Computed values

compound; symmetry; system; method; result
LiSr3TaO6; R-3c; neutral Ta vacancy, 44-atom cell; r2SCAN meta-GGA; "total magnetization of the cell 5 μB; maximum local spin moment 0.537 μB"
(010) Sb3Te2Se2 surface; C2/m, monoclinic; 10.7 Å film; r2SCAN meta-GGA; E_surf 0.3 J/m^2
InGa2As2Sb; Cm; (010) surface, 8.4 Å film; HSE06 hybrid DFT; conduction band minimum below the vacuum level 3.7 eV
Ni7Ru; P-6m2, hexagonal; -; DFT (PBEsol); mean atomic volume 11 Å3/atom
Sc2SiTe; R-3m; P substituting for Si, 1 in 7; r2SCAN meta-GGA; "unit cell dimension a 3.985 Å; lattice parameter c 20.07 Å; average bond length at the dopant site (6 nearest neighbors) 2.697 Å; volume change per atom -0.770 %"
Pt2Pd5; C2/m, monoclinic; neutral vacant palladium site (next to 9 Pd and 3 Pt), 28-atom cell; HSE06 hybrid DFT; density of states N(E) averaged over approximately EF ± 0.4 eV 1.155 states/eV per atom
Hf4AlC2Te; P-6m2, hexagonal; -; DFT (PBEsol); density of states N(E) averaged over approximately EF ± 0.2 eV 0.203 states/eV per atom
CuCdGaS3; Cm, monoclinic; -; HSE06 hybrid DFT; average distance from Cd to its 4 nearest neighbors 2.520 Å